Simulation summary

Within BEEF-vdW, Al2NP in R3m, rhombohedral is found to have a V/N of 15.3 Å^3/atom.